When the neutral Nb vacancy (V_Nb) in anti-NiAs-type niobium mononitride (in the niobium-rich limit, using a cell of 36 atoms) is calculated with PBEsol, the formation enthalpy is 2.36 eV.
We ran HSEsol on a Li-for-Zn substitution (Li_Zn) in ordered Mg0.75Zn0.25O (Pm-3m) (1 out of 8) (remark: doubtful: the moment doesn't fit the electron count, so bands are partly filled on this k-mesh) and found that its theoretical maximum bandgap in the neighbourhood of the Fermi energy is 4.326 eV, its theoretical HOMO-LUMO energy gap ΔE_HL is 0.000 eV, its total magnetization of the cell is 0.502 μ_B and its largest on-site spin moment is 0.048 μ_B.
When ordered Na0.75Li0.25C (Pmm2) is calculated with PBE, the mass density is 1.540 g/cm^3, the mean nearest-neighbor separation is 1.885 Å, the lattice parameter a is 4.099 Å, the cell length b is 5.276 Å, the lattice parameter c is 6.180 Å and the avg. distance from Li to its 7 NNs is 2.641 Å.
When the (11-20) surface of InGaAsP (P3m1) (8.3 Å film) is calculated with PBEsol, the ionization energy is 5.25 eV.
We ran PBE on the (11-20) face of NiAgAl2 (R-3m) (7.0 Å thick film) (remark: doubtful: it includes the strain energy of another functional's geometry) and found that its surface formation energy is 1.18 J m-2.
We ran PBE on the neutral Al vacancy (V_Al) (next to 3 P and 1 Sb) in Al3PAsSb (P3m1) (24-atom supercell) (remark: doubtful: the moment doesn't fit the electron count, so bands are partly filled on this k-mesh) and found that its theoretical maximum bandgap in the neighbourhood of the Fermi energy is 0.648 eV and its theoretical HOMO-LUMO energy gap ΔE_HL is 0.000 eV.
We ran PBEsol on neutral antisite Mn on the Ga sublattice (Mn_Ga) in MnGa4 (Im-3m) (30-atom supercell) and found that its density of electronic states g(E) within roughly 0.4 eV on either side of the Fermi level is 0.417 states/eV per atom, its spin polarization near E_F is -19.05 %, its total magnetization of the cell is 2.744 μ_B and its largest on-site spin moment is 2.955 μ_B.
We ran r2SCAN+D3(BJ)-ATM+SOC on neutral antisite Ti on the Ta sublattice (Ti_Ta) in TiNb2TaC4 (P2/m) (supercell size: 32 atoms, reference: pure elements) (remark: doubtful: it includes the strain energy of another functional's geometry) and found that its formation enthalpy is -0.66 eV.
When an atomically thin sheet of YCI is calculated with PBEsol, the E_vac − E_F is 4.46 eV.
We ran MACE-MPA-0+D3(BJ) (machine-learned potential) on the (11-20) face of ordered KSnAs0.5Sb0.5 (P3m1) (4.3 Å thick film) and found that its surface formation energy is 0.51 J m-2.
When CdHg5Te6 (P1) is calculated with HSE06@PBE, the theoretical band gap is 0.74 eV.
We ran vdW-DF-cx on the (010) face of baddeleyite-type NbNO (7.5 Å thick film) and found that its ionization energy is 3.08 eV.
When Si4Ge3C (P-43m) is calculated with r2SCAN, the density of electronic states g(E) within roughly 0.4 eV on either side of the Fermi level is 0.051 states/eV per atom.
When the neutral Hf vacancy (V_Hf) in ordered Hf0.5Zr0.5S2 (P-3m1) (biaxial ε_∥ = +1.5% on (0001), 24 atoms/cell) is calculated with HSE03, the theoretical maximum bandgap in the neighbourhood of the Fermi energy is 1.424 eV and the theoretical HOMO-LUMO energy gap ΔE_HL is 1.424 eV.
We ran r2SCAN on Sr6AlInN6 (P-6) (remark: doubtful: it includes the strain energy of another functional's geometry) and found that its formation energy per atom is -0.81 eV/atom.
We ran PBEsol on a vanadium-for-Mo substitution in MoCoSi (F-43m) (1 out of 8) and found that its total magnetization of the cell is 3.471 μ_B and its largest on-site spin moment is 0.257 μ_B.